TeCl3 (Cm, monoclinic), pressure: 4 GPa by HSE06+D3 → volume 25.1 Å³ per atom
KGaS2 (potassium gallium sulfide) (I4/mcm, tetragonal) by DFT (PBEsol) → volume 22.5 Å³ per atom
Y2HfNbSi2 (yttrium hafnium niobium silicide) (P-4m2, tetragonal) by DFT (r2SCAN) → volume 21.7 Å³ per atom
intermetallic Au2AgIn (C2/m, monoclinic) by BEEF-vdW → volume 19.7 Å³ per atom